Within r²SCANh, triclinic InAl$_{3}$SbAs$_{3}$ in P1, no. 1 (remark: doubtful: it includes the strain energy of another functional's geometry) is found to have an alloy formation enthalpy from the Cm parent compounds InAl$_{3}$Sb$_{4}$ and InAl$_{3}$As$_{4}$ of 24.13 meV per atom.